According to HLE16, potassium hexafluoroiodate(V) (#148) has a calculated direct gap E$_{g}$,dir of 4.351 eV.
At the r2SCAN level, Al$_{6}$InP$_{7}$ (#160) shows an average electron effective mass of 0.34 m0.
At the N12 level, ordered Hf$_{0.5}$Zr$_{0.5}$Au$_{4}$ (#83) shows a min. optical phonon freq. at Γ (imag. as negative) of 55.71 cm^-1.
According to SevenNet-0 (machine-learned potential), Zn$_{4}$CdMgTe$_{6}$ (#156) has a ΔE$_{f}$ of -0.55 eV per atom.
According to PBEsol, ordered Zr$_{0.5}$Ti$_{0.5}$B$_{2}$ (#71) has an electrical resistivity at 300 K of 5.8 uOhm cm.
At the r2SCAN level, Li4TiS4 (I-42m) shows a ΔE$_{f}$ of -1.52 eV per atom.
According to PBEsol, In3B2As5 (I-4m2) has a stiffness matrix element C33 of 128.9 GPa, a stiffness matrix element C44 of 39.90 GPa, a Hill-averaged Poisson ratio of 0.306, a H$_{V}$ (empirical estimate) of 5.064 GPa, a polycrystalline longitudinal sound velocity of 4.580 km s⁻¹ and a polycrystalline transverse sound velocity of 2.423 km s⁻¹.
According to PET-OMat-S (machine-learned potential), Li$_{2}$K$_{2}$SeTe (#99) (-2.4% uniaxial strain along [110]) (remark: without LO-TO splitting) has a top zone-centre optical mode of 342 cm^-1.
At the r2SCAN level, V3Ag2 (Fmmm) shows a lattice parameter a of 4.268 Å, a unit-cell parameter b of 4.271 Å, a c lattice constant of 16.34 Å, a crystal density of 8.220 g/cm3, a mean NN distance of 2.626 Å and an average distance between Ag and its 13 nearest neighbours of 2.910 Å.
According to Stillinger-Weber (force field), ordered CdS$_{0.25}$Se$_{0.75}$ (#8) (remark: without LO-TO splitting) has a top zone-centre optical mode of 353 cm^-1.
According to HISS+SOC, Li2InBiTe4 (P2/m) has a calculated band-gap energy of 0.39 eV.
At the HSE06 level, PdY (#63) (on the lattice of YNi) (remark: doubtful: it relaxed to a cell whose proportions differ from the given one's by over 8%; without LO-TO splitting) shows a top zone-centre optical mode of 214 cm^-1.